Calculated properties

formula & space group & system & functional & remark & result & experiment \\
\hline
LaScOTe2 & P4/nmm, #129 & - & GGA-PBEsol & - & reflectance at 589 nm 38.91 %; index of refraction at 589 nm 3.513; k at 589 nm 1.623; index of refraction at 193 nm 1.811; k at 193 nm 1.895 & - \\
Zr2AuIn3 & R-3m & - & r²SCAN & - & reflectance at 589 nm 46.46 %; k at 589 nm 2.466; index of refraction at 193 nm 1.153; k at 193 nm 2.333 & - \\
BaMg2Ag4 & I4/mmm, #139 & - & r²SCAN & - & reflectance at 589 nm 72.56 %; index of refraction at 589 nm 1.394; k at 589 nm 3.820; index of refraction at 193 nm 0.893; k at 193 nm 1.280 & - \\
Ru3Cu2Al5 & P2/m, #10 & - & r²SCAN & - & reflectance at 589 nm 52.19 %; index of refraction at 589 nm 3.072; k at 589 nm 3.020; index of refraction at 193 nm 2.386; k at 193 nm 1.955 & - \\
USb2 & P4/nmm & +1.5% uniaxial strain along [100], other dimensions held & r²SCAN & doubtful: the cells may be in different spin or electronic states, so their differences needn't come from the stated change & reflectance at 589 nm 51.99 %; index of refraction at 589 nm 3.223; k at 589 nm 3.003; index of refraction at 193 nm 1.563; k at 193 nm 2.692 & - \\
TiAlO3 & Pnma, #62 & - & GGA-PBEsol & - & reflectance at 589 nm 12.06 %; index of refraction at 589 nm 2.039; k at 589 nm 0.197; index of refraction at 193 nm 2.423; k at 193 nm 1.322 & - \\
In3GaAs3Sb & P4/mmm & - & DFT-LDA & - & reflectance at 589 nm 71.05 %; index of refraction at 589 nm 3.974; k at 589 nm 5.492; index of refraction at 193 nm 1.036; k at 193 nm 2.259 & - \\
La2Si2O7 & C2/m, #12 & at 10 GPa & G0W0+BSE & - & reflectance at 589 nm 8.672 %; index of refraction at 589 nm 1.835 & La2Si2O7 (phase not stated) at ambient pressure: refractive index = 1.762 (at 589 nm, greatest principal value) \\
Pb2Zn2SeTe3 & P-4m2, #115 & at 6 GPa & EV93 & - & reflectance at 589 nm 39.64 %; index of refraction at 589 nm 4.055; k at 589 nm 1.149; index of refraction at 193 nm 1.488; k at 193 nm 1.965 & - \\
AlGaN2 & P-3m1, #164 & - & HSE06+BSE & - & reflectance at 589 nm 17.98 %; index of refraction at 589 nm 2.472 & - \\
Ag3Ge & Pmmn, #59 & - & GGA-PBEsol & - & reflectance at 589 nm 65.14 %; index of refraction at 589 nm 3.055; k at 589 nm 4.314; index of refraction at 193 nm 1.034; k at 193 nm 1.662 & - \\
Y2CoNi4Si3 & P-4m2, #115 & +1% uniaxial strain along [100] & r²SCAN & - & reflectance at 589 nm 56.03 %; index of refraction at 589 nm 2.558; k at 589 nm 3.257; index of refraction at 193 nm 1.806; k at 193 nm 1.774 & - \\
Tl2AlF6 & C2/m, #12 & - & GGA-PBEsol & - & reflectance at 589 nm 4.363 %; index of refraction at 589 nm 1.455; k at 589 nm 0.241; index of refraction at 193 nm 1.750; k at 193 nm 0.642; frequency of the lowest Γ-point optical mode (negative values denote imaginary frequencies) 26.09 1/cm & - \\
AlTeS & P21/c, #14 & on the lattice of InTeS & r²SCAN & - & reflectance at 589 nm 35.00 %; index of refraction at 589 nm 1.697; k at 589 nm 1.780; index of refraction at 193 nm 1.972; k at 193 nm 1.901 & - \\
Na2MnSnS4 & I-4, #82 & on the lattice of Na2MnSnSe4 & r²SCAN & - & reflectance at 589 nm 17.35 %; index of refraction at 589 nm 2.427; k at 589 nm 0.044; index of refraction at 193 nm 1.799; k at 193 nm 1.292 & - \\
Y2Zn17 & R-3m, #166 & - & DFT-LDA & - & reflectance at 589 nm 65.61 %; index of refraction at 589 nm 4.292; k at 589 nm 4.681; index of refraction at 193 nm 0.407; k at 193 nm 2.052 & - \\